First-principles data

PBEsol ΔSCF on r²SCAN+rVV10 geometries run on Ru(0001) (clean surface), C atom (bonded to O and 2 C, and to Ru of the surface) of intact adsorbed acetone, θ = 0.99 nm⁻² (remark: not checked against measurements) finished: core-level C 1s binding-energy shift (relative to C bonded to O and 2 C in gaseous acetone, after adding the adsorbate-free surface's work function) = -3.17 eV
PBEsol ΔSCF on r²SCAN+rVV10 geometries run on Rh(111) (clean surface), C atom (bonded to H and 2 C, and to Rh of the surface; one of 3 alike) of intact adsorbed pyridine, θ = 1.01 nm⁻² (remark: not checked against measurements) finished: core-level C 1s binding-energy shift (relative to C bonded to H and 2 C in gaseous pyridine, 1.39 and 1.39 Å from its heavy neighbours, after adding the adsorbate-free surface's work function) = -1.26 eV
PBEsol ΔSCF on r²SCAN+rVV10 geometries run on a-InGaZnO4 with OH coverage of 6.9 nm⁻², C atom (bonded to H, 2 C and Mg; C-C 1.39 to 1.47 Å, C-Mg 2.56 Å) of intact adsorbed MgCp2, θ = 0.86 nm⁻² (remark: not checked against measurements; one small patch, and a learned potential made the glass; the surface is metastable, as it has a lower form; partly dissociated, with a bond stretched by over 18%; a bond of the surface opens) finished: ΔEB(C 1s) relative to C bound to H, 2 C and Mg in the free Mg(C5H5)2 molecule = -1.28 eV
r²SCAN ΔSCF on r²SCAN+rVV10 geometries run on amorphous SiO2 with 4.1 OH per nm², C atom (in C9H24HfN3; bonded to 3 H and N; one of 3 alike) of the adsorbed product of the step O-H* + Hf(NEtMe)4 → O-Hf(NEtMe)3* + HNEtMe, coverage 0.69 per nm² (remark: not checked against measurements; one small patch, and a learned potential made the glass; the surface is metastable, as it has a lower form; the product may have lower forms) finished: EB(C 1s) − EB(C 1s of C bonded to 3 H and one N in gaseous TEMAH) = 0.38 eV, carbon 1s chemical shift (initial-state part only) vs. C bonded to 3 H and N in gas-phase tetrakis(ethylmethylamino)hafnium = 0.75 eV, screening part of the C 1s CLS (ref. C bonded to 3 H and N in TEMAH gas) = -0.37 eV
RPBE ΔSCF on r²SCAN+rVV10 geometries run on Ir(111)-(2×2) with 0.25 ML of O in fcc sites, C atom (in C9H15Pt; bonded to 3 H and Pt; 5.4 Å above the adsorbate-free surface's top heavy atom) of the adsorbed product of the step Pt(MeCp)Me3 → C9H15Pt* + H* (Pt(MeCp)Me3 dissociates at a C-H bond of the ring's methyl), θ = 0.98 nm⁻² (remark: not checked against measurements; the product may have lower forms; a charge-transfer final state, so the main line may lie higher) finished: C 1s binding energy shift relative to C bonded to 3 H and Pt in gas-phase MeCpPtMe3, with the work function of the adsorbate-free surface added = 0.32 eV
HSE06 ΔSCF on r²SCAN+rVV10 geometries run on β-Si3N4(0001) slab terminated by 6.0 NH2 and 6.0 NH per square nanometer of surface, C atom (bonded to 3 H and O; one of 4 alike) of intact adsorbed Hf(OMe)4, θ = 0.67 nm⁻² (remark: not checked against measurements) finished: C 1s XPS chemical shift from C bound to 3 H and one O in gas-phase hafnium(IV) methoxide = -1.58 eV
HSE06 ΔSCF on r²SCAN geometries run on Si (silicon), As on a lattice site neighboring the C interstitial, charge +1, atom: C with 3 Si at 1.74 to 1.82 Å, part of the defect (remark: such values missed their lab check; one k-point can split like atoms by about 0.3 eV) finished: ΔEB(C 1s) relative to C_Si (q = 0) = -2.15 eV
r²SCAN ΔSCF on r²SCAN+rVV10 geometries run on Cu(111) (clean surface), C atom (in C5CrO5; bonded to O and Cr, and to Cu of the surface; one of 4 alike) of reacted Cr(CO)6 (split into C5CrO5 (on Cu) and CO (on Cu)), θ = 1.14 nm⁻² (remark: not checked against measurements; other products may be lower) finished: XPS chemical shift of C 1s vs. C bonded to O and Cr in the free Cr(CO)6 molecule, corrected by adding the adsorbate-free surface's work function = -2.72 eV, initial-state part of the C 1s shift (relative to C bonded to O and Cr in gaseous Cr(CO)6, after adding the adsorbate-free surface's work function) = -0.08 eV, final-state (screening) part of the C 1s shift (relative to C bonded to O and Cr in gaseous Cr(CO)6, after adding the adsorbate-free surface's work function) = -2.64 eV
RPBE ΔSCF on r²SCAN+rVV10 geometries run on TiN(100) (clean surface), C atom (bonded to 3 C) of intact adsorbed Pt(MeCp)Me3, θ = 0.86 nm⁻² (remark: not checked against measurements; partly dissociated, with a bond stretched by over 18%) finished: core-level C 1s binding-energy shift (relative to C bonded to 3 C and Pt in gaseous Pt(MeCp)Me3, after adding the adsorbate-free surface's work function) = -3.10 eV
PBEsol ΔSCF on r²SCAN+rVV10 geometries run on Ta(110) (clean surface), C atom (in C2H5O; bonded to 2 H, O and C) of reacted EtOH (split into C2H5O (on Ta) and H (on Ta)), θ = 0.81 nm⁻² (remark: not checked against measurements; other products may be lower) finished: core-level C 1s binding-energy shift (relative to C bonded to 2 H, O and C in gaseous EtOH, after adding the adsorbate-free surface's work function) = -1.20 eV
r²SCAN ΔSCF on r²SCAN+rVV10 geometries run on Co(0001) (clean surface), C atom (in CH3Ga; bonded to 3 H and Ga) of reacted GaMe3 (split into CH3Ga (on Co) and 2 × CH3 (on Co)), θ = 1.19 nm⁻² (remark: not checked against measurements; other products may be lower; the hole is probably overscreened in this small cell) finished: chemical shift ΔEb of the C 1s core level, vacuum-referenced by adding the adsorbate-free surface's work function, relative to C bound to 3 H and Ga in an isolated Ga(CH3)3 molecule = -0.60 eV, final-state (screening) part of the C 1s shift (relative to C bonded to 3 H and Ga in gaseous GaMe3, after adding the adsorbate-free surface's work function) = -2.14 eV
PBEsol ΔSCF on r²SCAN+rVV10 geometries run on AlN(10-10) (clean surface), C atom (bonded to O, and to Al of the surface) of intact adsorbed CO, θ = 1.08 nm⁻² (remark: not checked against measurements; less sure, as electrons probably drifted into a level that the hole pulls down) finished: C 1s core-electron binding energy shift (ΔCEBE) relative to C bound to O in an isolated CO molecule = -3.64 eV
r²SCAN ΔSCF on HSE06 geometries run on nitrided SiO2/4H-SiC (polar faces), C atom (bonded to 1 H at 1.09 Å and 3 Si at 1.87 to 1.92 Å; 0.9 Å into the 4H-SiC from the interface at the C face (000-1) of 4H-SiC) in a stack (remark: atoms' shifts narrowly missed their lab check; one small model of the interface) finished: ΔBE(C 1s) vs. the 4H-SiC interior mean = 0.56 eV
r²SCAN ΔSCF on r²SCAN+rVV10 geometries run on Mo(110), with half a layer of O in threefold hollows (2×1), C atom (bonded to 3 H and N; C-N 1.45 Å) of intact adsorbed HfCp(NMe2)3, coverage 0.89 per nm² (remark: not checked against measurements; at best metastable, as a reacted form is lower; the hole is probably overscreened in this small cell) finished: C 1s CLS (ref.: C bonded to 3 H and N in HfCp(NMe2)3 gas, WF of adsorbate-free surface added) = -0.41 eV, final-state (screening) part of the C 1s shift (relative to C bonded to 3 H and N in gaseous HfCp(NMe2)3, after adding the adsorbate-free surface's work function) = -1.49 eV
r²SCAN ΔSCF on r²SCAN+rVV10 geometries run on amorphous Al2O3 with 7.2 F atoms/nm², C atom (bonded to 3 H and N; one of 2 alike) of intact adsorbed HNMe2, θ = 0.90 nm⁻² (remark: not checked against measurements; one small patch, and a learned potential made the glass; the surface is metastable, as it has a lower form) finished: core-level C 1s binding-energy shift (relative to C bonded to 3 H and N in gaseous HNMe2) = 1.05 eV, initial-state part of the C 1s shift (relative to C bonded to 3 H and N in gaseous HNMe2) = 1.93 eV, final-state (screening) part of the C 1s shift (relative to C bonded to 3 H and N in gaseous HNMe2) = -0.88 eV
HSE06 ΔSCF on r²SCAN+rVV10 geometries run on Si0.5Ge0.5(100) with OH and H coadsorbed at the Si and Ge sites, respectively, of every dimer, on alternate sides of the row, C atom (in CO2; bonded to 2 O, and to Ge of the surface) of reacted CO2 (inserted into a surface Ge-Si bond), θ = 0.82 nm⁻² (remark: not checked against measurements; one random arrangement of the alloy; other products may be lower; less sure, as electrons probably drifted into a level that the hole pulls down) finished: ΔBE(C 1s) vs. gas-phase CO2 (reference C bonded to 2 O) = -5.73 eV